* amorphous InGaZnO4 of low density (5.53 g/cm³), O atom (bonded to 2 In and 1 Zn; 2.99 Å from the defect) at an O vacancy holding two H (charge 0; as two H on metals; the missing O was bonded to 1 In and 2 Ga; nearest metals Ga at 1.6 Å, In at 2.2 Å, Ga at 2.5 Å, Zn at 2.9 Å and Ga at 3.6 Å): r²SCAN (remark: such values missed their lab check; a learned potential made the glass) oxygen-17 quadrupolar coupling C_Q 5.82 MHz, EFG asymmetry parameter η 0.30